1. (101) surface of α-cristobalite SiO2 with a single-silanol density of 4.9 nm⁻², O atom (in C2H7HfO3; bonded to C and Hf; accepting an H bond from O; one of 2 alike) of the adsorbed product of the step O-Hf(OMe)3* + H2O → O-Hf(OH)(OMe)2* + MeOH (earlier: Hf(OMe)4 monomer binds at O-H and loses OMe as MeOH), coverage 0.61 per nm²: r2SCAN ΔSCF on r2SCAN+rVV10 geometries (remark: its lab check passed, but had no case like this; the product may have lower forms) O 1s core-electron binding energy (CEBE) from the adsorbate-free substrate's vacuum level on a scale anchored to one measured line 537.18 eV, ΔBE(O 1s) vs. the substrate peak -0.79 eV, initial-state contribution to the O 1s core-level shift relative to the substrate peak -0.33 eV, final-state contribution to the O 1s core-level shift relative to the substrate peak -0.46 eV